Computed values

| Compound | Space group | observed | Theory | Energy of formation [eV/atom] |
|---|---|---|---|---|
| LaYGaSi | F-43m | - | HSE06 | -0.55 |
| AgNO3 | R3c | AgNO3 (Pbca): formation enthalpy -124.39 kJ/mol, or -0.25784 eV/atom (298.15 K) | SevenNet-l3i5 (machine-learned potential) | -0.27 |